First-principles data

- ZrNiGe2Si2 (C2, monoclinic): r2SCAN+rVV10 computed bandgap 0.00 eV
- K3Mo2O7I (P6_3/mmc, hexagonal): DFT-PBEsol density 3.602 g/cm^3, ⟨d_NN⟩ 2.138 Å, unit-cell parameter a 6.096 Å, cell length c 15.70 Å, average I-site bond length (26 nearest neighbors) 3.810 Å
- LiTaSe3 (R-3c, rhombohedral): DFT-r2SCAN (remark: doubtful) DOS within ~0.2 eV of E_F 0.053 states/eV per atom
- ordered AlP0.25As0.75 (Pmm2, orthorhombic), +1% biaxial strain in the (001) plane: HSE06@PBE computed bandgap 1.99 eV
- HfPN3 (Amm2, orthorhombic): DFT-PBEsol formation energy -1.00 eV atom⁻¹
- W3Se5S, nanosheet, +2% biaxial strain in its plane: DFT-PBEsol (remark: doubtful) electron affinity χ 3.73 eV
- Cr2Zn9Si3 (P-3m1, trigonal): DFT-PBE formation energy 0.04 eV atom⁻¹
- YLuF6 (P2/m, monoclinic): DFT-PBE elastic Debye temperature θ_D 367.4 K
- ordered Sc0.6In0.2Al0.2N (R3m, rhombohedral), +1% uniaxial strain along [1-100]: DFT-PBE (remark: doubtful) CBM effective mass 0.47 m_0
- ordered Ta0.5Nb0.5N (P321, trigonal), -0.75% uniaxial strain along [1-100]: SevenNet-l3i5 (machine-learned potential) volume 11.7 Å³ per atom
- TaNb5AsP5 (Cm, monoclinic): DFT-r2SCAN computed bandgap 0.00 eV
- TaNb3As2P2 (Cm), +2% biaxial strain in the (001) plane: PET-OMat-S (machine-learned potential) volume 17.3 Å³ per atom